Computed values

- reaction Pt(CH3)3Cp(g) + 23/2 O2(g) → Pt(s) + 8 CO2(g) + 7 H2O(g): ωB97M(2) with measured sublimation enthalpies (remark: the same calculation in ωB97M-V missed its lab check) ΔH_rxn(298 K) -51.43 eV
- Ge(100)-(2×1):Br with one Br on each dimer atom, etch step (*Ge)2GeBr2 + Br(g) → (*Ge)GeBr3 + *Ge• (Br• breaking the Ge-Ge back bond; once the site has reacted with 1 Br2), 1.28 nm^2 surface supercell: RPBE//r2SCAN+rVV10 (remark: not checked against measurements; includes the strain of a crowded layer; one ligand starts as a bridge to another atom; without the halogen atom's spin-orbit coupling) adsorption energy E_ads prior to reaction, with negative values for exothermic adsorption -0.20 eV
- the reactant complex of the gas-phase protolysis HfI4 + CH3SH → Hf(CH3S)I3 + HI, singlet: PBE0-D3(BJ)//ωB97X-D3(BJ) (remark: not checked against measurements) ΔH_298 with respect to the isolated reactants -61.7 kJ mol⁻¹
- amorphous Al2O3 on amorphous InGaZnO4, Ga atom (bonded to 3 O at 1.78 to 1.89 Å and 1 N at 1.96 Å; bonded to the added N; 4.2 Å into the amorphous InGaZnO4 from the interface) at an O vacancy with added N (charge +4; spin moment 1 μB; 3.4 Å into the amorphous InGaZnO4 from the interface) in a stack: r2SCAN ΔSCF on HSE06 geometries (remark: atoms' shifts narrowly missed their lab check; one small model of the interface; the mean of any spin-split line; includes a wider rearrangement of the stack; an unsure alignment; atoms move off their sites; the defect has rebonded away from its first site) ΔBE(Ga 2p) vs. the interior mean of defect-free amorphous InGaZnO₄ 0.77 eV
- amorphous Ga-Zn oxide (Ga:Zn = 1:2), O atom (bonded to 2 Ga and 2 Zn; to 1 Ga and 3 Zn without the defect; 3.64 Å from the defect) at an O vacancy (charge 0; the missing O was bonded to 1 Ga and 3 Zn; nearest metals Zn at 1.4 Å, Zn at 1.8 Å, Zn at 1.8 Å, Ga at 3.2 Å and Zn at 3.2 Å): DFT (r2SCAN) (remark: such values missed their lab check; a learned potential made the glass; includes a lasting rearrangement of the glass) ¹⁷O NMR quadrupolar coupling parameter C_Q 3.19 MHz, quadrupolar asymmetry parameter η_Q 0.88
- zinc-blende ZnS, germanium-for-zinc substitution: DD-RSH-CAM (remark: a charge may not be stable) lowest value of q among the stable charge states -1 e
- SiCl(CH₃)(OH)₂ + H₂O → SiCl(OH)₃ + CH₄ (gas-phase protonolysis): PBE0-D3(BJ)//ωB97X-D3(BJ) (remark: the same calculation in ωB97M-V missed its lab check on activation energies; a lower saddle may exist) enthalpy of activation at 298 K (singlet pathway, from separated reactants) 144.4 kJ mol⁻¹
- hafnium in P6₃/mmc, Ta impurity: DFT (r2SCAN) (remark: this method missed its lab check on differences between solutes) equilibrium activation energy for diffusion by the vacancy mechanism, relative to its most stable site 3.53 eV
- NH2 adsorbed on Ru(10-15) precovered with 1.8 (Cp) per nm², 1.69 nm² cell: rev-vdW-DF2 (remark: this method missed its lab check on clean surfaces; the clean surface's cell may differ in width) change in adsorbate binding energy from the clean surface (positive = weakened, negative = strengthened) 0.18 eV
- bare (110)-oriented niobium surface, ordered monolayer of the amine C8H19N (R-NH2 → RNH2*, R = octyl), 4.34 molecules per square nanometre, with 1 in the computational cell: rev-vdW-DF2 (remark: this kind of calculation missed its lab check; such changes were mostly too negative) change in work function after coating (Δφ) -2.58 eV
- amorphous oxide with a metal composition of In:Ga:Zn = 10:1:1, O atom (bonded to 4 In; 2.75 Å from the defect) at an O vacancy (charge 0; the missing O was bonded to 4 In; nearest metals In at 1.8 Å, In at 2.0 Å, In at 2.4 Å, In at 2.7 Å and In at 3.9 Å): DFT (r2SCAN) (remark: such values missed their lab check; a learned potential made the glass) ¹⁷O NMR quadrupolar coupling parameter C_Q 3.71 MHz, quadrupolar asymmetry parameter η_Q 0.50
- Ruddlesden–Popper (RP) compound Sr₄Hf₃O₁₀, (001) epilayer, biaxial strain -2%, SG P21/c, ideal R-P axes, a ≤ b: PBEsol on r2SCAN+rVV10 geometries (remark: not checked against measurements; the Ruddlesden-Popper cell can't hold tilts that may lower it) ⟨Z*_aa⟩ of Sr 2.39 e, mean Born charge of strontium in the b direction 2.39 e, mean strontium Born dynamical charge along c 2.75 e, ⟨Z*_aa⟩ of Hf 5.70 e, mean Born charge of hafnium in the b direction 5.70 e, mean hafnium Born dynamical charge along c 5.29 e
- vanadium nitride in P6̄m2, vacancy-mediated migration of niobium, substituting for V, as a complex with a vacant V site: DFT (r2SCAN) (remark: not checked against measurements) vacancy–solute binding energy, positive for attraction 0.65 eV
- amorphous Si₃N₄ with NH₂ and NH surface densities of 4.3 and 4.3 nm⁻², etch step (*N)2(*NH)Si(OH) + H2O(g) → (*N)(*NH)Si(OH)2 + *NH (H2O breaking the Si-N back bond (to *N)), at the Si atom initially bonded to one O (1.64 Å) and three N (1.71, 1.79, 1.86 Å), 1.86 Å bond cleaved, 1.16 nm² surface cell: r2SCAN+rVV10 (remark: its edge-sharing tetrahedra may be unusually reactive; one patch of a glass that a learned potential made; one site of one small amorphous model; the surface is metastable, as it has a lower form) final-state length of the newly formed Si–O bond 1.64 Å, final-state length of the newly formed N–H bond 1.02 Å
- H:Si(111) surface, reaction GeH3SiH3(g) + H* → GeH3* + SiH4(g) (exchange with a surface group; the molecule's Ge atom gives one of its own H atoms to the leaving group, and takes the surface's) at a surface Si atom, slab area 1.15 nm² per cell: HSE06-D3(BJ)//r2SCAN+rVV10 with a CCSD(T) cluster correction (remark: not checked against measurements) activation energy E_a measured from the adsorbed state 1.59 eV, relative energy of the TS (separated reactants = 0) 1.28 eV, reverse barrier from the adsorbed products 1.91 eV, overall barrier for reaction and desorption, taken as the largest uphill energy difference from any earlier to any later state 1.59 eV
- amorphous In-Zn oxide (In:Zn = 1:3), Zn atom (bonded to 4 O; 3.39 Å from the defect) at interstitial H (charge +1; as a hydroxyl; nearest metals Zn at 2.3 Å, Zn at 2.5 Å, Zn at 2.5 Å, Zn at 2.5 Å and In at 2.6 Å): DFT (r2SCAN) (remark: not checked against measurements; a learned potential made the glass; without the cell's charged background, about 0.2 eV higher per unit of positive charge; with the core hole its sign may differ) initial-state chemical shift of the Zn 1s binding energy from its mean in the defect-free film 0.00 eV, initial-state Zn 1s core-level binding energy shift relative to the same atom in the defect-free structure 0.06 eV
- a-GaZnO (Ga:Zn = 2:1), nearest metal to an H on metal at an O vacancy holding one H (charge -1; with two electrons trapped on metals): DFT (r2SCAN) (remark: such values missed their lab check; a learned potential made the glass; some sites may ionize in a larger cell; some sites include a lasting rearrangement of the glass) average absolute value of e²qQ/h (C_Q) for ⁷¹Ga at 20 such sites occupied by gallium 20.3 MHz, magnitude of the weakest ⁷¹Ga NMR quadrupolar coupling C_Q among 20 such Ga sites 7.6 MHz, ⁷¹Ga nuclear quadrupole coupling constant C_Q (largest absolute value, 20 sites with Ga in that position) 39.8 MHz, 1σ width of the distribution of ⁷¹Ga quadrupolar coupling magnitudes C_Q over 20 sites where that atom is gallium 8.3 MHz, mean absolute ⁷¹Ga quadrupolar coupling constant C_Q for the 11 GaO_3H_1 sites 21.1 MHz, mean absolute ⁷¹Ga quadrupolar coupling constant C_Q for the 9 GaO_4H_1 sites 19.5 MHz
- amorphous Ga2O3, O atom (bonded to 3 Ga at 1.77 to 1.95 Å), defect-free, quenched sample 8: LAK on r2SCAN geometries (remark: such values missed their lab check; a learned potential made the glass) ¹⁷O NMR quadrupolar coupling parameter C_Q 5.05 MHz
- amorphous oxide with a metal composition of In:Ga:Zn = 1:3:6, In atom (with a share of the trapped electrons; neighbours O at 2.07, 2.18, 2.27 and 2.44 Å; nearest metal Ga at 2.59 Å; 2.16 Å from the defect) at an O vacancy holding one H (charge -1; as H on metal; the missing O was bonded to 1 In, 1 Ga and 2 Zn; nearest metals Zn at 1.9 Å, Zn at 2.0 Å, Ga at 2.0 Å, In at 2.2 Å and Zn at 2.8 Å): LAK on r2SCAN geometries (remark: such values missed their lab check, which had only other elements; a learned potential made the glass; it may ionize in a larger cell; metals trap two of the electrons, and in HSE06 such forms are almost never as stable as charge +1; the sign means little, as η is near 1) ¹¹⁵In quadrupolar coupling constant C_Q 370 MHz, quadrupolar asymmetry parameter η_Q 0.92
- stepwise complex formation reaction [RuBr(H₂O)₅]²⁺ + Br⁻ ⇌ [RuBr₂(H₂O)₄]⁺ + H₂O in aqueous medium: LC-ωPBE-D3(BJ)/SMD//B3LYP-D4 with no outer waters (remark: the same calculation in ωB97M-V/SMD missed its lab check; the method's mean absolute error on like measurements is 10.4 log units) base-10 logarithm of the binding constant K at 25 °C 10.9
- amorphous In-Ga-Zn oxide (In:Ga:Zn = 5:1:3), O atom (of a hydroxyl; neighbours In at 2.10 Å (which has 5 O), In at 2.23 Å (6 O); H at 0.969 Å; 0.97 Å from the defect) at interstitial H (charge -1; as a hydroxyl; nearest metals In at 2.5 Å, In at 2.6 Å, In at 2.6 Å, Ga at 2.7 Å and Zn at 3.0 Å): HSE06 on r2SCAN geometries (remark: such values missed their lab check; a learned potential made the glass; it may ionize in a larger cell; metals trap two of the electrons, and in HSE06 such forms are almost never as stable as charge +1) ¹⁷O NMR quadrupolar coupling parameter C_Q -6.17 MHz, quadrupolar asymmetry parameter η_Q 0.13
- interstitial H near the interface of amorphous SiO2 on monolayer MoS2, 0.4 Å into the monolayer MoS2 from interface 2, bonded to 1 O at charge +1, bonded to 1 S at charge -1: HSE06+D3(BJ) (remark: one site in one model; this method missed its lab check) A_iso(95Mo) of the atom with the highest spin population, q = 0 41.7 MHz
- Al–N(CH₃)₂ bond cleavage in Al(N(CH₃)₂)(C₂H₅)₂* to Al(C₂H₅)₂* + N(CH₃)₂* on the Al-terminated (110) surface of D023-ZrAl₃: RPBE//rev-vdW-DF2 (remark: a stray imaginary mode, so a lower structure may lie near; a reactant or product has no intact minimum; further bonds break past the saddle) E_TS − E_IS, with the adsorbed reactant as initial state 0.49 eV, transition-state energy relative to the gas-phase reactant -0.13 eV
- the reaction Mo(N(CH3)2)4(NH3)* → Mo(N(CH3)2)4* + NH3* on Mo/N-terminated β-Mo2N(001): harmonic transition-state theory on r2SCAN+rVV10//rev-vdW-DF2 (remark: the same calculation in rev-vdW-DF2 missed its lab check on barriers; may include the slab's own magnetism; the program warned about an electronic state; the barrier may be far too high, as the path may not begin at the reactant's lowest pose; no saddle, as the path falls straight to the products; further bonds break past the saddle) log10 of the reverse rate constant in s⁻¹ at 300 °C, per site at unit coverages -1.0